According to SevenNet-0 (machine-learned potential), Fe2CoNi in P-6m2 has a cell volume per atom of 11.3 Å^3/atom.
According to LDA, Au4In7Sb in Amm2 (at 1 GPa) has a cell volume per atom of 22.7 Å^3/atom.
According to SCAN, Al3GaN4 in Pm-3m (at 16 GPa) has a cell volume per atom of 8.2 Å^3/atom.
At the LDA level, RuCuBC in Amm2 shows a cell volume per atom of 8.8 Å^3/atom.